Simulation summary

Calculations on Al(iPr-amd)(CH3)2 adsorbed on Al/Cu-terminated θ-CuAl2(101) (iPr-amd: N,N'-diisopropylacetamidinate) with rev-vdW-DF2 yield an aluminum–nitrogen bond length in the adsorbate of 2.09 angstrom and a longest intra-adsorbate C-N bond length of 1.50 angstrom.